* AgPt4 (C2/m, #12): r2SCAN+SOC DOS near EF (about ±0.4 eV) 1.070 states/eV per atom
* I2Sr (R-3m, #166), point defect Se_I (site 2 of 2), 1 in 16: HSE06+D3 (remark: doubtful: two programs disagree under rVV10) maximum spin magnetic moment on a single atom 0.510 μB